## Al2CS (space group I-42d)
PBEsol results
effective mass of electrons: 0.32 m0

## Na6MgSn2(001) surface (space group C2/m), film thickness 9.2 Å
HSE06 results
theoretical minimum direct band gap: 0.301 eV